compound; functional; remark; result
V_MoV_S vacancy complex on adjacent sites in freestanding monolayer 2H-MoS2; HSE06; not checked against measurements; "energy of formation of the charge-neutral defect, using elemental bcc Mo and α-phase S as references 8.79 eV; formation energy of the neutral defect under Mo-rich conditions 7.33 eV; formation energy of the neutral defect under S-rich conditions 5.87 eV"
O2-for-S substitution in a free-standing octahedral (1T) HfS2 monolayer; r2SCAN+rVV10; "a lower bound, as the guest's own compounds aren't counted; not checked against measurements"; "E_form of the neutral defect, Hf-rich, O reference: O2 gas -6.29 eV; E_form of the neutral defect, S-rich, O reference: O2 gas -3.69 eV"
Sn on B's site beside an adatom of H in free-standing monolayer h-BN; r2SCAN+rVV10; "depends on the cell's size; not checked against measurements"; formation energy when neutral (from α-Sn, H2 gas and α-B) 4.19 eV
Co_Pt defect in a free-standing 1T-PtS2 monolayer; r2SCAN+rVV10; "a lower bound, as the guest's own compounds aren't counted; not checked against measurements"; "formation energy of the neutral defect (Pt-rich, Co from hcp Co) 0.73 eV; formation energy of the neutral defect (S-rich, Co from hcp Co) -0.37 eV"
substitutional Zn on the Mo site in freestanding 2H-MoSe2 monolayer; HSE06; not checked against measurements; formation energy for charge state q = 0, with μ_Zn from hexagonal close-packed Zn and μ_Mo from body-centered cubic Mo 4.84 eV
Mo on Hf's site in free-standing monolayer 1T-HfSe2; r2SCAN+rVV10; "depends on the cell's size; a lower bound, as the guest's own compounds aren't counted; not checked against measurements"; "E_f (q = 0, Hf-rich, μ_Mo = μ(bcc Mo)) 3.71 eV; E_f (q = 0, Se-rich, μ_Mo = μ(bcc Mo)) -0.69 eV"
Zr on W's site beside O on Se's site in free-standing monolayer 2H-WSe2; rev-vdW-DF2; "a lower bound, as the guest's own compounds aren't counted; not checked against measurements"; "energy of formation of the charge-neutral defect in tungsten-rich conditions, using hcp Zr as the Zr source and O2 gas as the O source -4.00 eV; energy of formation of the charge-neutral defect in selenium-rich conditions, using hcp Zr as the Zr source and O2 gas as the O source -4.74 eV"
substitutional W at the S site in a freestanding 2H-WS2 monolayer under a tensile biaxial strain of 4%; rev-vdW-DF2; not checked against measurements; "energy of formation of the charge-neutral defect, using elemental bcc W and α-phase S as references 6.48 eV; formation energy of the neutral defect under W-rich conditions 5.31 eV; formation energy of the neutral defect under S-rich conditions 8.82 eV"
substitutional Cu on the Mo site in freestanding 2H-MoTe2 monolayer; HSE06; not checked against measurements; formation energy in the neutral charge state with chemical potentials from fcc Cu and bcc Mo 3.49 eV
vanadium on Zr's site in free-standing monolayer 1T-ZrSe2; HSE06; "depends on the cell's size; a hybrid suits the metal reservoir poorly; a lower bound, as the guest's own compounds aren't counted; not checked against measurements"; "E_f (q = 0, Zr-rich, μ_V = μ(bcc V)) 2.34 eV; E_f (q = 0, Se-rich, μ_V = μ(bcc V)) -2.36 eV"
Mo on an inner site of N in free-standing monolayer MoSi2N4; r2SCAN+rVV10; not checked against measurements; formation energy when neutral (from bcc Mo and N2 gas) 7.45 eV
Pb_Sn defect in a free-standing 1T-SnS2 monolayer; r2SCAN+rVV10; not checked against measurements; formation energy when neutral (from fcc Pb and α-Sn) 1.41 eV
N on an outer site of S in free-standing monolayer TiS3; r2SCAN+rVV10; not checked against measurements; neutral formation energy from N2 gas and α-S 1.72 eV
Hf_Zr defect in a free-standing 1T-ZrS2 monolayer; rev-vdW-DF2; "a lower bound, as the guest's own compounds aren't counted; not checked against measurements"; "formation energy of the neutral defect (Zr-rich, Hf from hcp Hf) -0.01 eV; formation energy of the neutral defect (S-rich, Hf from hcp Hf) -4.71 eV"
Se_Sn defect in a free-standing 1T-SnSe2 monolayer; HSE06; not checked against measurements; "E_f (q = 0) vs. solid Se and α-Sn 2.10 eV; formation energy of the neutral defect under Sn-rich conditions 2.71 eV; formation energy of the neutral defect under Se-rich conditions 0.88 eV"
intralayer Te interstitial in free-standing monolayer GaTe; HSE06; "the same atoms are lower as another defect; not checked against measurements"; "E^f[X^0] with μ_Te fixed at bulk elemental Te 1.32 eV; formation energy of the neutral defect under Ga-rich conditions 2.25 eV; formation energy of the neutral defect under Te-rich conditions 1.32 eV"
Si-for-In substitution in a freestanding monolayer of InSe; HSE06; "depends on the cell's size; not checked against measurements"; formation energy when neutral (from diamond-structure Si and solid In) 1.84 eV
O on As's site in free-standing monolayer arsenene (buckled honeycomb); rev-vdW-DF2; "depends on the cell's size; not checked against measurements"; "E_form (neutral, O2(g) and As(s) reservoirs) -0.47 eV; formation energy when neutral (with As from the monolayer itself and the rest from the elements) -0.34 eV"
Ti adatom on the S side of free-standing monolayer Janus 2H-MoSSe; rev-vdW-DF2; not checked against measurements; charge-neutral formation energy, hcp Ti reference 1.70 eV
a vacancy of Sn in free-standing monolayer SnSe (puckered); HSE06; not checked against measurements; "neutral formation energy referenced to α-Sn 1.23 eV; formation energy of the neutral defect under Sn-rich conditions 1.23 eV; formation energy of the neutral defect under Se-rich conditions 0.44 eV"